Simulation summary

## InGaPAs [#25]
WC results
lowest optical phonon frequency at Γ (imaginary shown as negative): 64.03 cm-1

## Co3NiCu3Zn [#187]
r²SCAN results
electronic density of states near the Fermi level (within about 0.2 eV): 0.673 states/eV per atom
DOS spin polarization near E_F: -51.05 %
largest local magnetic moment (spin contribution): 1.810 μB

## YAlGa2N4 [Cm], on the lattice of YScGa2N4
PBE results
calculated E_g (direct): 1.119 eV

## LiNbO2S [#9], biaxially strained by +0.75% in the (001) plane
HSE06@PBE results
calculated band-gap energy: 1.8 eV